- Si(100)-(2×1) surface with every surface dimer terminated by one Cl per atom, etch step Cl(g) → Cl (on its neighbour Si), with none of the surface's bonds parted (the first reaction of Cl• near the Si-Si back bond of (*Si)2(*SiCl)SiCl; doped with As; As in place of a subsurface Si, two bonds from the site), simulation cell with a 1.18 nm² cross-section parallel to the surface: RPBE//r2SCAN+rVV10 (remark: r2SCAN+rVV10 missed its lab check on barriers; a lower path may exist; another bond may react more easily; semilocal DFT tends to lower or remove radicals' barriers; the etchant has already bound at the start; the saddle may be that of another motion) forward activation energy, relative to the initial state (IS) 0.01 eV
- gaseous Pt(CO)2(thf), name: dicarbonyl(tetrahydrofuran)platinum: G0W0@ωB97X-D3(BJ)//ωB97X-D3(BJ) (remark: not checked against measurements) ionisation energy of occupied level 19, counted from the highest, degenerate levels grouped 19.0 eV, ionisation energy of occupied level 20, counted from the highest, degenerate levels grouped 20.1 eV, ionisation energy of occupied level 21, counted from the highest, degenerate levels grouped 20.5 eV, ionisation energy of occupied level 22, counted from the highest, degenerate levels grouped 24.2 eV, ionisation energy of occupied level 23, counted from the highest, degenerate levels grouped 25.2 eV, ionisation energy of occupied level 24, counted from the highest, degenerate levels grouped 32.4 eV
- wurtzite Zn0.67Mg0.33O:Na (8.33% of cation sites) with compensating O vacancies (4.17% of O sites), zero stress, one Zn28Mg16Na4O46 special quasirandom structure (SQS): DFT-LDA (remark: not checked against measurements) a 3.237 Å, c-axis lattice parameter 5.136 Å
- Co(CH2CHCH2)(CO)3* → Co(CH2CHCH)(CO)3* + H* step on CoSi2(111) with Si termination and 8.1 H per nm² preadsorbed, 1.49 nm² of surface per periodic cell: rev-vdW-DF2 (remark: this method missed its lab check on clean surfaces' barriers; the layer has a lower arrangement that the search missed; the barrier may be far too high, as the path may not begin at the reactant's lowest pose; it binds differently on the clean surface) ΔE_TS relative to the clean surface (gas-phase reference for both) 0.26 eV
- InMe3 adsorbed on AlN(0001), with three F for every four top Al atoms, adsorbed without dissociation, 1.00/nm²: rev-vdW-DF2//r2SCAN+rVV10 (remark: not checked against measurements; partly dissociated, with a bond stretched by over 18%; the slab has an unscreened polarization field; at best metastable, as a reacted form is lower in r2SCAN+rVV10; a bond of the surface opens) E_slab+ads − E_slab − E_ads,free -2.10 eV
- hydroxylated bixbyite In2O3(111) (3.4 bridging OH nm⁻²), reaction OH* + MeOH → OMe* + H2O (surface group's replacement), cell cross-section 1.78 nm² parallel to the surface: rev-vdW-DF2//r2SCAN+rVV10 (remark: not checked against measurements; the barrier may be largely the molecule's release from another site) activation barrier from the adsorbed state 0.50 eV, apparent barrier referenced to separated reactants -0.53 eV, E_rev‡, largest minimum-to-saddle rise 0.25 eV, ΔE‡_overall, largest rise from any state to a subsequent one, desorption step included 1.01 eV
- hydroxylated monoclinic-phase HfO2(001) at 7.6 bridging OH per nm², reaction O-AlMe(OiPr)* + H2O → O-Al(OH)(OiPr)* + CH4 (co-reactant's ligand exchange; following O-H* + AlMe2(OiPr) → O-AlMe(OiPr)* + CH4; the grafted Al is bonded to two O and one OH of the surface), calculated in a cell of 1.06 square nanometers: r2SCAN+rVV10 (remark: not checked against measurements) initial-state adsorption energy ΔE_ads (negative if energetically favourable) -1.16 eV, reaction energy after byproduct desorption, relative to the separated reactants -1.62 eV, reaction energy from isolated reactants to adsorbed products (before desorption) -1.91 eV, energy required to desorb the gaseous product 0.29 eV
- amorphous Ga-Zn oxide (Ga:Zn = 2:1), Ga atom (with a share of the trapped electrons; neighbours O at 1.87, 1.92 and 1.93 Å; nearest metal Ga at 2.52 Å; 1.55 Å from the defect) at an O vacancy (charge 0; the missing O was bonded to 2 Ga and 1 Zn; nearest metals Ga at 1.5 Å, Ga at 1.6 Å, Zn at 2.4 Å, Zn at 3.1 Å and Ga at 3.2 Å): HSE06 on r2SCAN geometries (remark: such values missed their lab check; a learned potential made the glass) ⁷¹Ga quadrupolar coupling constant C_Q -18.6 MHz, quadrupole asymmetry parameter η 0.77
- non-crystalline In–Ga–Zn oxide with [In]:[Ga]:[Zn] = 2:1:1, O atom (bonded to 1 In, 1 Ga and 1 Zn; 2.47 Å from the defect) at an O vacancy with one H 2.9 Å away (charge -1; as H on metal; the missing O was bonded to 2 In, 1 Ga and 1 Zn; the metals nearest to the vacant site are Ga at 1.6 Å, In at 1.9 Å, Zn at 2.3 Å, In at 2.3 Å and Zn at 3.0 Å): HSE06 on r2SCAN geometries (remark: such values missed their lab check; a learned potential made the glass; it may ionize in a larger cell; metals trap two of the electrons, and in HSE06 such forms are almost never as stable as charge +1) ¹⁷O quadrupolar coupling constant C_Q 5.91 MHz
- bond cleavage in SiH3SiH2SiH2* to yield SiH2SiH2* and SiH3* on the Si-terminated HfSi(210) slab (bulk cell with b < c < a): harmonic transition-state theory on RPBE//rev-vdW-DF2 (remark: an adsorbate has partly split; no saddle was found on the path) log10(k_1/s⁻¹), forward step, T = 200 °C 8.6, log10(k_1/s⁻¹), forward step, T = 300 °C 9.5, log10(k_1/s⁻¹), forward step, T = 400 °C 10.1
- W segregant at the Σ11 (332)[1-10] STGB in fcc Cu, replacing Cu at the most compressed boundary site, coverage of one solute atom per 1.20 nm²: r²SCAN (remark: this method missed its lab check) segregation energy relative to a substitutional site in bulk Cu (negative = favorable segregation) -0.06 eV
- β-phase Si3N4 (0001) surface with areal densities of 6.0 NH2/nm² and 6.0 NH/nm², gain peak (mostly the antisymmetric N-H stretch of weakly hydrogen-bonded NH2 bonded to Si) in the infrared difference spectrum (after less before, reacting groups only, field normal to the surface, 20 cm-1 line width) of the step N-HfCl3* + N2H4 → N-HfCl2(NHNH2)* + HCl (earlier: HfCl4 binds at N-H and loses Cl as HCl), cell covering 1.5 square nanometres: r2SCAN+rVV10 (remark: such values missed their lab check in r2SCAN+rVV10; the product may have lower forms) harmonic frequency ω 3604 cm-1
- an O vacancy near the interface of HfO2/SiO2 on Si(001) (model 2), 0.3 Å into the amorphous HfO2 from interface 3, the second interface of SiO2 with HfO2, at a site bonded to 3 Hf: TASK (remark: one site in one model; one charge is only metastable; the glass itself may hold the carrier; the defect moves or rebonds away from this site; not converged with the cell's size; a lower structure may be missing; the same calculation in HSE06 missed its lab check) trap energy E_T − E_V for the +2/0 transition, referenced to the Si valence band 1.85 eV
- α-cristobalite SiO2(101) surface with 4.9 single silanol groups/nm², reaction O-Zr(NEtMe)3* + NH2 → O-Zr(NEtMe)2(NMeCHMe)* + NH3 (hydrogen abstraction by a radical; following O-H* + Zr(NEtMe)4 → O-Zr(NEtMe)3* + HNEtMe; the grafted Zr is bonded to one O and one OH of the surface), calculated in a cell of 1.63 square nanometers: r2SCAN+rVV10 (remark: the saddle may be that of another motion) ZPE correction to the activation energy relative to the adsorbed state -0.01 eV, zero-point energy of the transition state relative to that of the isolated reactants 0.04 eV
- pentatitanium trisilicide (space group #193), N hopping between interstitial positions, along [001], the fastest diffusion direction: PBEsol + harmonic transition-state theory on rescaled r2SCAN geometries and vibrations (remark: not checked against measurements) log₁₀ D (D in m²/s) at 100 °C -50.2, log₁₀ D (D in m²/s) at 400 °C -30.6, log₁₀ D (D in m²/s) at 800 °C -21.5, diffusion activation energy Q (from the slope of the Arrhenius plot at 400 °C) 3.25 eV, log10 of the diffusion pre-exponential factor D_0 (m²/s) at 400 °C -6.3
- hexagonal lanthanum sesquioxide (space group #164), (Y_La–Y_La) defect complex, charge -1, spin 1/2, about C1 symmetry, nucleus: Y with 7 O at 2.23 to 2.78 Å, part of the defect, 7.2 Å from the atom with the most spin: DD-PBE0 on HSE06 geometries (remark: the defect's images may have set the spin's place) Voronoi spin population of the atom 0.001 electrons
- interstitial H near the interface of Al2O3 on In-terminated InP(001), 1.5 Å into the InP from interface 2, the lower cation-terminated (001) face of InP against Al2O3, bonded to 1 P at charge +1, bonded to 2 In at charge -1: HSE (remark: one site in one model; one charge is only metastable; this method missed its lab check; includes rebonding) vertical trap level above E_V of InP, charge state -1 → 0 -0.10 eV, lattice relaxation energy following the vertical -1 → 0 transition 1.66 eV, total mass-weighted displacement, 0/-1 16.1 amu^½ Å
- reaction Ru(Me-amd)2(CO)2* → Ru(CH3NC(CH3)NCH2)(Me-amd)(CO)2* + H* on Ru(0001) precovered with 5.0 H per nm², 1.59 nm² cell, Me-amd: N,N'-dimethylacetamidinate: r2SCAN+rVV10//rev-vdW-DF2 (remark: the same calculation in rev-vdW-DF2 missed its lab check on clean surfaces' barriers; the search may have missed a lower arrangement of the layer; the clean surface was searched harder than the layer) ΔE_TS relative to the clean surface (gas-phase reference for both) 0.23 eV
- rearranged bare monoclinic ZrO2(001) after replacement of 5.6 O/nm² with 2 Cl each, reaction O(surface) + 2 HCl(g) → 2 Cl(surface) + H2O(g), simulation cell with a 1.07 nm² cross-section parallel to the surface: RPBE//r2SCAN+rVV10 (remark: not checked against measurements; a rebuilt layer, which a real surface needn't reach) mean differential reaction energy over the range from zero to this coverage -0.69 eV, ΔE_r averaged over the coverage interval starting at 2.8 nm⁻² and ending at this coverage -0.33 eV
- Al7BN8 (space group Cm), interstitial Ti, an ordered alloy, in the growth that favours it most, with chemical potentials relative to the elements of -1.89 eV for Ti: r2SCAN with HSE06 band edges (remark: a lower state may be missing; the guest may have taken a host atom's site; the host itself is unstable; the chemical potentials are unsure; not checked against measurements) formation energy in the +2 charge state with the Fermi level at the valence band maximum -1.96 eV, formation energy in the +1 charge state with the Fermi level at the valence band maximum 1.22 eV, E_form (E_F at midgap) 3.13 eV
- MoO2Cl2 adsorbed on GaN(0001), with three Cl for every four top Ga atoms, coverage 0.95 per nm², intact: r2SCAN+rVV10 (remark: distant slab atoms move, so it may depend on the cell's size; the slab has an unscreened polarization field) closest bonding distance of adsorbate Mo to surface Cl 2.57 Å, closest bonding distance of adsorbate O to surface Ga 1.90 Å, largest-magnitude change in Mo-O bond length on adsorption (signed) 0.120 Å, largest-magnitude change in Mo-Cl bond length on adsorption (signed) 0.052 Å
- the aqueous cleavage of the Si-P bond of Si(OH)3-PH2 (a cluster model of phosphorus-doped silicon) by HF, 3 further explicit waters, etchant at 1 mol/L, associative path: LC-ωPBE-D3(BJ)/SMD//B3LYP-D4 (remark: this method missed its lab check; the change with temperature is unreliable) base-10 logarithm of the per-bond Eyring rate in s⁻¹ at 80 °C and an etchant concentration of 1 mol L⁻¹ 2.2
- the gas-phase protolysis MnCp2 + HI → MnCpI + CpH: PBE0-D3(BJ)//ωB97X-D3(BJ) (remark: the same calculation in ωB97M-V missed its lab check on transition metals' reaction enthalpies; a ground state's spin is unsure) H(products) − H(reactants) at 298 K -70.7 kJ/mol
- amorphous In-Ga-Zn oxide (In:Ga:Zn = 2:1:3), Zn atom (bonded to 4 O at 1.85 to 2.09 Å), defect-free, quenched sample 5: LAK on r2SCAN geometries (remark: such values missed their lab check; a learned potential made the glass) ⁶⁷Zn quadrupole coupling C_Q (eQV_zz/h) -31.9 MHz
- Ga-Zn-O in the amorphous phase (Ga:Zn at. ratio 1:2), O atom (bonded to 1 Ga and 2 Zn; 3.15 Å from the defect) at an O vacancy (charge +2; the missing O was bonded to 1 Ga and 2 Zn; nearest metals Zn at 2.4 Å, Ga at 2.4 Å, Zn at 3.0 Å, Zn at 3.2 Å and Zn at 3.5 Å): HSE06 on r2SCAN geometries (remark: such values missed their lab check; a learned potential made the glass) ¹⁷O quadrupolar coupling constant C_Q 5.07 MHz
- gaseous Zn(OAc)2, name: bis(acetato)zinc: G0W0@ωB97X-D3(BJ)//ωB97X-D3(BJ) (remark: not checked against measurements) ionisation energy of occupied level 2, counted from the highest, degenerate levels grouped 11.4 eV, ionisation energy of occupied level 3, counted from the highest, degenerate levels grouped 11.8 eV, ionisation energy of occupied level 4, counted from the highest, degenerate levels grouped 12.9 eV, ionisation energy of occupied level 5, counted from the highest, degenerate levels grouped 14.0 eV, ionisation energy of occupied level 6, counted from the highest, degenerate levels grouped 14.6 eV, ionisation energy of occupied level 7, counted from the highest, degenerate levels grouped 15.8 eV
- Ga-Zn-O in the amorphous phase (Ga:Zn at. ratio 5:1), Ga atom (with a share of the trapped electrons; neighbours O at 1.94, 1.96 and 1.98 Å; nearest metal Ga at 2.87 Å; 1.65 Å from the defect) at an O vacancy (charge 0; the missing O was bonded to 3 Ga; nearest metals Ga at 1.6 Å, Ga at 1.7 Å, Ga at 2.1 Å, Zn at 2.8 Å and Ga at 3.0 Å): LAK on r2SCAN geometries (remark: such values missed their lab check; a learned potential made the glass) ⁷¹Ga quadrupolar coupling constant C_Q -31.1 MHz, quadrupole asymmetry parameter η 0.25
- adsorbed CH2 on the silicon-terminated (10-12) surface of TaSi2 already bearing 7.9 CH3 per square nanometer, 1.53 nm² of surface per periodic cell: rev-vdW-DF2 (remark: this method missed its lab check on clean surfaces; the surface itself rearranges; an adsorbed state may be short-lived; the layer has a lower arrangement that the search missed) formation energy referenced to gas-phase CH4 and H2 0.73 eV, adsorption energy relative to that on the clean surface (positive = destabilized) 0.20 eV
- bare α-Al2O3(0001) slab, ordered monolayer of the carboxylic acid C12H25NO2 (R-COOH → RCOO* + H*, R = 11-aminoundecyl, H* on a surface anion), 5.11 molecules/nm², 1 per cell: BEEF-vdW on rev-vdW-DF2 geometries (remark: this kind of calculation missed its lab check; such changes were mostly too negative) work function shift ΔΦ on coating (vacuum-level step, excluding band bending) -0.41 eV
- zircon-type hafnium(IV) silicate, Y_Hf center, M_tot = 1 μ_B at q = 0, M_tot = 0 μ_B at q = -1: HSE (remark: depends on the cell's size; such energies were too low in their lab check) vertical emission energy for radiative capture of an electron by the defect in charge state 0 5.25 eV, vertical optical transition energy for hole ionization at q = 0 1.99 eV
- CH3OH* → CH3* + OH* on Mo(321) precovered with 6.3 Br atoms/nm², 1.11 nm² of surface per periodic cell: RPBE//rev-vdW-DF2 (remark: a structure isn't fully relaxed; the layer rearranges into a higher form than its reference, and a lower one may exist; a lower path, on which other bonds change too, may exist; any barrier to entering the layer is left out) energy of the activated complex relative to the reactant in the gas phase 0.96 eV
- HfZrO4 (space group Pc), La on Zr's site next to La on Zr's site, polar orthorhombic phase, Hf and Zr in alternate (001) planes, charge -1, spin 1/2, about C1 symmetry, nucleus: La with 8 O at 2.30 to 2.85 Å, part of the defect, 2.3 Å from the atom with the most spin: r2SCAN on HSE06 geometries (remark: this charge is never the stable one) Voronoi spin population of the atom 0.035 electrons